First-principles data

hexagonal BaCaPH in P63mc | r2SCAN | lattice constant a 4.779 Å | lattice constant c 10.87 Å | crystal density 3.232 g/cc | ⟨dNN⟩ 2.554 Å
trigonal Sn2SiS3Se3 in P3m1 | HSE06+D3(BJ) | B0 44 GPa
monoclinic ordered In2Se2.5S0.5 in Cm | rVV10 (remark: doubtful: the gap is so narrow that the bands may be inverted) | reciprocal of the direction-averaged inverse hole effective mass 0.584 mₑ
hexagonal indium nickel telluride In2Ni2Te in P-6m2 | r2SCAN | mean atomic volume 20 A^3/atom
rhombohedral ordered Sr0.5Ca0.5O in R-3m, -4.5% biaxial strain in the (11-20) plane, other dimensions held | r2SCAN | E_strain 57.07 meV atom⁻¹ | mean biaxial stress (tension positive) -14.18 GPa
tetragonal potassium palladium phosphide KPd2P2 in I4/mmm | PBEsol+DMFT | theoretical bandgap energy 0.0 eV
tetragonal strontium tin sulfide SrSn2S3 in I4/mmm, on the lattice of CaSn2S3 | PBEsol | reflectance at 589 nm 48.26 % | refractive index at 589 nm 3.802 | imaginary part of the refractive index at 589 nm 2.516 | refractive index at 193 nm 1.714 | imaginary part of the refractive index at 193 nm 1.923
monoclinic PoSe2 in C2/m | HSE06+D3 | crystal density 6.864 g/cc | lattice constant a 8.265 Å | unit cell dimension b 4.029 Å | lattice constant c 5.338 Å | angle between the a and c axes of the conventional cell 92.80 deg
Co3Pt in Pm-3m | PBEsol+DMFT | maximum PM-phase persistent d-shell moment 0.904 μB | largest instantaneous d-shell moment m_inst 1.670 μB | mass enhancement factor 2.374
tetragonal BeAu2SiS4 in I-4 | PET-OMat-S (machine-learned potential) | maximum phonon frequency at Γ (simulation cell) 490.8 1/cm
CaLa2YRu in P4/mmm | PBEsol | lowest Γ-point phonon frequency excluding acoustic modes (imaginary reported as negative) 43.13 1/cm
cubic Sc6Al2CN in Fm-3m | PBEsol | D(E) averaged from about 0.2 eV below to about 0.2 eV above EF 0.329 states/eV per atom | polycrystalline shear modulus in the Voigt-Reuss-Hill approximation 90.80 GPa | VRH-averaged elastic modulus E 214.3 GPa | c11 240.5 GPa | c12 47.35 GPa | c44 87.14 GPa
Ni2CuGa3 in P-3m1, on the lattice of Ni2CuAl3 | LDA | D(E) averaged from about 0.2 eV below to about 0.2 eV above EF 0.285 states/eV per atom
CrTe2 in Pa-3 | TM | mean atomic volume 23 A^3/atom
tetragonal ordered Mg0.5Zn0.5BeSe2 in P-42m | r2SCAN+D3(BJ)-ATM | static relative permittivity 8
trigonal rubidium potassium chloride Rb2KCl3 in P-3m1 | HSE06 | crystal density 2.488 g/cc | ⟨dNN⟩ 3.261 Å | lattice constant a 4.632 Å | lattice constant c 11.36 Å | mean Cl-site bond distance (CN = 6) 3.278 Å
ScRuGa in Imma | r2SCAN+SOC | formation energy -0.6 eV atom⁻¹
orthorhombic TaW2CN2 in Amm2 | PET-OMAD-S (machine-learned potential) | mean atomic volume 10 A^3/atom
monoclinic MgCd2SeTe2 in Cm, at 8 GPa | r2SCAN | lattice constant a 14.27 Å | unit cell dimension b 4.333 Å | lattice constant c 6.036 Å | crystal density 5.723 g/cc | ⟨dNN⟩ 2.554 Å | minimum first-shell distance around Mg 2.444 Å
monoclinic ordered Al0.5Ga0.5SbO4 in P2 | PBEsol | ε∞ (isotropic average) 4.456 | orientationally averaged refractive index in the long-wavelength limit 2.111
cubic Rh-Ru compound RhRu in Pm-3m, on the lattice of RhAl | r2SCAN+SOC | D(E) averaged from about 0.2 eV below to about 0.2 eV above EF 1.854 states/eV per atom
tetragonal Nb-Rh-Pt-Cu compound NbRhPtCu in I-4m2 | r2SCAN | room-temperature resistivity 10 uOhm cm
tetragonal beryllium copper scandium telluride Be2CuScTe4 in I-42m | GAM | theoretical Eg^dir 1.544 eV
monoclinic Ca3MgPAsI2 in Pm | r2SCAN | me* 0.46 mₑ